DFT (r2SCAN) predicts that H at the O position (HO) in m-hafnium dioxide (O site with CN = 3, charge q = -1, H off-site in the optimized geometry) has an on-site force constant of H along the softest direction of 1.8 eV/Å², a middle eigenvalue of the on-site force-constant matrix of H of 4.4 eV/Å² and an on-site spring constant k_max of hydrogen in the direction of greatest stiffness of 7.3 eV/Å².

hybrid DFT (HSE06) predicts that H at the O position (HO) in α-beryllia (q = -1, H displaced from the lattice site on relaxation, similar to a vacancy–interstitial complex) has an on-site force constant of H along the softest direction of 7.9 eV/Å², a middle eigenvalue of the on-site force-constant matrix of H of 10.3 eV/Å² and an on-site spring constant k_max of hydrogen in the direction of greatest stiffness of 20.7 eV/Å².

DFT (r2SCAN) gives H at the O position (HO) in monoclinic gallia (+1 charged defect at the triply coordinated O position with two Ga neighbors on tetrahedral sites) an on-site force constant of H along the softest direction of 2.2 eV/Å², a middle eigenvalue of the on-site force-constant matrix of H of 4.2 eV/Å² and an on-site spring constant k_max of hydrogen in the direction of greatest stiffness of 8.3 eV/Å².

DFT (r2SCAN) predicts that H at the N position (HN) in beta-trisilicon tetranitride (N 2c site on the threefold axis, neutral charge state, H relaxed off-site) (remark: rough, as an atom is too loosely held to be harmonic) has an on-site force constant of H along the softest direction of 1.9 eV/Å², a middle eigenvalue of the on-site force-constant matrix of H of 2.9 eV/Å² and an on-site spring constant k_max of hydrogen in the direction of greatest stiffness of 23.5 eV/Å².

DFT-PBEsol predicts that interstitial H in alpha-Al2O3 [R-3c] (charge +1) has an on-site force constant of H along the softest direction of 2.9 eV/Å², a middle eigenvalue of the on-site force-constant matrix of H of 5.9 eV/Å² and an on-site spring constant k_max of hydrogen in the direction of greatest stiffness of 27.1 eV/Å².

DFT (r2SCAN) predicts that interstitial H in wurtzite AlN [P63mc] (charge +1) (remark: rough, as an atom is too loosely held to be harmonic) has an on-site force constant of H along the softest direction of 0.9 eV/Å², a middle eigenvalue of the on-site force-constant matrix of H of 0.9 eV/Å² and an on-site spring constant k_max of hydrogen in the direction of greatest stiffness of 45.4 eV/Å².